At the r2SCAN meta-GGA level, Rb6NaSbTe (space group Imm2) shows a total magnetic moment per atom of 0.00 μ_B/atom.

According to r2SCAN meta-GGA, CaGdTi2O6 (space group Pmn21) has a total magnetic moment per atom of 0.60 μ_B/atom.

At the r2SCAN meta-GGA level, BaPt (space group P63/mmc) shows a total magnetic moment per atom of 0.00 μ_B/atom.

At the r2SCAN+rVV10 level, Zr3Ni3Sb4 (space group I-43d) shows a total magnetic moment per atom of 0.00 μ_B/atom.

According to r2SCAN meta-GGA, CaVMoO6 (space group Cm) (remark: the magnetic order is undecided) has a total magnetic moment per atom of 0.11 μ_B/atom.

At the r2SCAN meta-GGA level, RbInP2O7 (space group P21/c) shows a total magnetic moment per atom of 0.00 μ_B/atom.

At the r2SCAN+rVV10 level, Mg2SeBr2 (space group P-3m1) shows a total magnetic moment per atom of 0.00 μ_B/atom.

At the HSE06 hybrid DFT level, CsClO4 (space group I41/amd) shows a total magnetic moment per atom of 0.00 μ_B/atom.

According to r2SCAN+rVV10, Lu2HO2F (space group P42mc) has a total magnetic moment per atom of 0.00 μ_B/atom.

At the r2SCAN meta-GGA level, TlSr2PoO6 (space group P21/c) shows a total magnetic moment per atom of 0.00 μ_B/atom.

At the r2SCAN meta-GGA level, Ta5PdSi2 (space group I4/mcm) shows a total magnetic moment per atom of 0.00 μ_B/atom.

At the r2SCAN meta-GGA level, Ca2Pt2Si (space group C2/c) shows a total magnetic moment per atom of 0.00 μ_B/atom.